First-principles data

We ran HSE on Mn6TeO12 (space group R-3, rhombohedral) and found that its calculated least direct gap is 2.17 eV.
We ran r²SCAN on CoRu2 (space group P-3m1, trigonal) (remark: the magnetic order is undecided) and found that its magnetic moment is 0.6 μB per atom.
When AuVCl6 (space group P-1, triclinic) is calculated with r²SCAN+U+rVV10, the formation energy is -0.9 eV per atom.
When PrEuTiO4 (space group Cc, monoclinic) is calculated with r²SCAN+U, the density is 6.93 g/cm³ and the energy above competing phases is 18 meV/atom.
We ran r²SCAN+U on MnFeIn2O6 (space group Pnma, orthorhombic) and found that its largest atomic moment is 3.81 μB, its magnetisation is 0.00 T and its lead of parallel spins over the best other order is -164 meV per magnetic atom.
When PtSnSe3 (space group Pnma, orthorhombic) is calculated with rev-vdW-DF2, the volume is 23 Å³ per atom.
We ran r²SCAN on Cs4LiMgFe2(CN)12 (space group R-3m) (remark: the magnetic order is undecided) and found that its magnetic moment is 0.0 μB per atom.
When beta-boron oxide (space group Cmc21, orthorhombic) (gap: G0W0) is calculated with G₀W₀@r²SCAN, the calculated least direct gap by G0W0, before the exciton is 12.36 eV.